According to GGA-PBEsol, Pb<sub>3</sub>CdS<sub>2</sub>Se<sub>2</sub> (space group R3m) (under uniaxial strain of -4.5% in the [11-20] direction) (remark: doubtful: the gap is so narrow that the bands may be crossed or inverted) has a computed band gap E<sub>g</sub> of 0.10 eV.

According to HSE06, CaMg<sub>5</sub>Se<sub>6</sub> (space group Cm) has a computed band gap E<sub>g</sub> of 3.62 eV.

At the HSE06 level, In2GaAs2Sb (space group P3m1) (+0.8% uniaxial strain along [0001]) shows a computed band gap E<sub>g</sub> of 0.00 eV.

At the AM05 level, Ti<sub>4</sub>MoPd (space group P4/mmm) shows a computed band gap E<sub>g</sub> of 0.00 eV.

According to HSE06, BaO<sub>4</sub>Br<sub>2</sub> (space group Ccce) has a computed band gap E<sub>g</sub> of 3.25 eV.

According to rMS-RPBEl, TiIrPt<sub>2</sub> (space group P4/mmm) has a computed band gap E<sub>g</sub> of 0.00 eV.

At the PBE0 level, Ga<sub>5</sub>Sb<sub>3</sub>Se<sub>3</sub> (space group Pmm2) shows a computed band gap E<sub>g</sub> of 1.39 eV.

At the B1WC level, Ga<sub>3</sub>AlN<sub>2</sub>P<sub>2</sub> (space group Cm) (under uniaxial strain of +0.75% in the [010] direction) shows a computed band gap E<sub>g</sub> of 1.02 eV.